Calculated properties

When boron replacing a dangling-bond silicon atom back-bonded to three silicon atoms close to the Si(001)–HfO2 interface (0.6 Å beneath the top (001) surface of Si in contact with HfO2, interface 1) is calculated with DFT (r2SCAN) (remark: one site in one model; not checked against measurements), the passivation reaction energy (negative if exothermic) exchanging atoms with α-rhombohedral B and Si (Fermi level at mid-gap of Si) is 0.63 eV.